DFT results

| Formula | Space group | Method | Calculated bandgap energy [eV] |
|---|---|---|---|
| KAuTe2 | P4/mbm, #127 | HSEsol | 1.29 |
| titanite-type CaSi2O5 | C2/c, #15 | HSE06 | 6.94 |
| LiThIrSn | F-43m, #216 | HSE06 | 1.42 |
| ZnP2N4 | I-42d, #122 | r²SCAN | 4.13 |
| TlSrI3 | Pnma | HSE06 | 3.43 |
| RbBi2F7 | P-3m1, #164 | HSE06 | 6.41 |
| xenotime-type lutetium arsenate | - | DD-r2SCANH with spin-orbit coupling | 7.59 |
| Y2CdSeS3 | R-3m, #166 | HSE06 | 1.83 |